DFT results

4H-SiC, Co(Si), 4H polytype, charge 0, spin 1/2, on the hexagonal site of Si, about Cs symmetry, nucleus: Si with 4 C at 1.88 to 1.90 Å, 3.06 Å from the atom with the most spin, mean of 4 alike by r2SCAN on HSE06 geometries (remark: may be spin-contaminated; the isotropic part lacks core polarization) => isotropic ²⁹Si hyperfine parameter A_iso -6.80 MHz, ²⁹Si anisotropic hyperfine parameter b (with A∥ = a + 2b) -0.51 MHz
β-Si₃N₄, Cr(Si), charge -2, spin 2, about Cs symmetry, nucleus: Si with 4 N at 1.64 to 1.76 Å, 3.08 Å from the atom with the most spin, mean of 2 alike by DD-PBE0 on HSE06 geometries (remark: the isotropic part lacks core polarization) => isotropic ²⁹Si hyperfine parameter A_iso -7.33 MHz, ²⁹Si anisotropic hyperfine parameter b (with A∥ = a + 2b) -0.51 MHz
diamond cubic Si (Fd-3m), interstitial Zn, charge +1, spin 1/2, about Td symmetry, nucleus: Si with 4 Si at 2.35 to 2.36 Å, 4.54 Å from the atom with the most spin, mean of 12 alike by DFT-HSE06 (remark: probably depends on the cell's size; the isotropic part lacks core polarization) => isotropic ²⁹Si hyperfine parameter A_iso -3.06 MHz, ²⁹Si anisotropic hyperfine parameter b (with A∥ = a + 2b) -0.94 MHz
Si2N2O (Cmc21), B on Si's site next to a vacancy of N, charge -1, spin 1/2, about C1 symmetry, nucleus: Si with 1 O at 1.64 Å and 3 N at 1.71 to 1.75 Å, 4.84 Å from the atom with the most spin by DD-PBE0 on HSE06 geometries (remark: this charge is never the stable one; the isotropic part lacks core polarization) => isotropic ²⁹Si hyperfine parameter A_iso -25.0 MHz, ²⁹Si anisotropic hyperfine parameter b (with A∥ = a + 2b) -1.71 MHz
InGaZnO₄ (No. 10), (Si(Ga)–Vac(In)) defect complex, Ga and Zn ordered in rows, charge -1, spin 1/2, on the In site with 6 O at a mean 2.19 Å, about C1 symmetry, nucleus: Si with 4 O at 1.62 to 1.68 Å, part of the defect, 3.82 Å from the atom with the most spin by r2SCAN on HSE06 geometries (remark: the isotropic part lacks core polarization) => isotropic ²⁹Si hyperfine parameter A_iso 0.19 MHz, ²⁹Si anisotropic hyperfine parameter b (with A∥ = a + 2b) -0.24 MHz
zinc blende SiGe, (C(Si)–Vac(Si)) defect complex, an ordered alloy, charge -1, spin 1/2, about Cs symmetry, nucleus: Si with 4 Ge at 2.39 to 2.50 Å, 4.29 Å from the atom with the most spin, mean of 2 alike by DFT-HSE06 (remark: the ground state is unsure; may be spin-contaminated; rough, as it's sensitive to the k-mesh; the isotropic part lacks core polarization) => isotropic ²⁹Si hyperfine parameter A_iso 11.0 MHz, ²⁹Si anisotropic hyperfine parameter b (with A∥ = a + 2b) 2.49 MHz
quartz (SiO₂) (No. 154), Nᵢ, charge 0, spin 1/2, about C1 symmetry, nucleus: Si with 3 O at 1.60 Å and 1 N at 1.74 Å, 2.56 Å from the atom with the most spin by DD-PBE0 on HSE06 geometries (remark: the isotropic part lacks core polarization) => isotropic ²⁹Si hyperfine parameter A_iso 22.4 MHz, ²⁹Si anisotropic hyperfine parameter b (with A∥ = a + 2b) 0.73 MHz